Calculated properties

Task: estimate the DFT (PBE) result for the beta-NOTa (0 1 0) surface (P21/c, no. 14) (10.1 Å thick film).
Answer: surface energy 2.95 J/m2

Q: What does DFT (PBEsol) give for a substitutional sulfur impurity at the nitrogen site in rock-salt hafnium nitride (Fm-3m, no. 225) (1 out of 16)?
A: The lattice constant a is 4.542 Å, the mean distance from the doped site to its 6 nearest neighbours is 2.431 Å and the change in volume per atom is 3.003 %.

Q: What does DFT (PBE) give for Fe substituting for B in wurtzite BP (P63mc) (1 in 18)?
A: The substitution energy is 2.70 eV.

Q: What does DFT (PBEsol) give for the tetragonal HfSSi (1 0 0) surface (P4/nmm, no. 129) (7.0 Å thick film)?
A: The surface energy is 1.69 J/m2.

Q: What does PET-OMat-S (machine-learned potential) give for a neutral calcium vacancy in orthorhombic CaLiN (Pnma, no. 62) (24-atom supercell, elemental reference states)?
A: The formation energy is 4.10 eV.

Task: estimate the DFT (PBEsol) result for the tetragonal strontium hafnate (1 0 0) surface (5.7 Å thick film).
Answer: surface energy 1.19 J/m2

Task: estimate the DFT (PBEsol) result for the (11-20) surface of InGaNAs (R3m) (3.6 Å film).
Answer: mean distance to the nearest neighbour 2.087 Å, distance between the film's outermost nuclei 2.975 Å and shortest distance between two atoms 1.856 Å

Q: What does DFT (PBE) give for a neutral zirconium vacancy (site 1 of 2) in cubic BiCo4Sb3Zr4 (P-43m, no. 215) (simulation box of 24 atoms) (remark: doubtful: the moment doesn't fit the electron count, so bands are partly filled on this k-mesh)?
A: The net spin moment of the cell is 2.368 μB and the largest spin moment on one atom is 0.624 μB.

Task: estimate the DFT-LDA result for the (11-20) surface of SnSi3 (P3m1) (6.0 Å film, hydrogen-capped).
Answer: electron affinity 3.19 eV

Task: estimate the DFT (PBE) result for the orthorhombic InO2S2Ta (1 0 0) surface (Cmmm, no. 65) (10.1 Å thick film).
Answer: mean distance to the nearest neighbour 2.134 Å, distance between the film's outermost nuclei 9.354 Å and shortest distance between two atoms 1.867 Å

Q: What does DFT-LDA give for Ga substituting for Si in fluorite-type CoSi2 (Fm-3m) (1 in 16)?
A: The density of states within about 0.4 eV of the Fermi level is 0.416 states/eV per atom.

Q: What does PET-OMat-S (machine-learned potential) give for the orthorhombic B2CoFe (1 0 0) surface (Pmn21, no. 31) (4.5 Å thick film)?
A: The surface energy is 3.00 J/m2.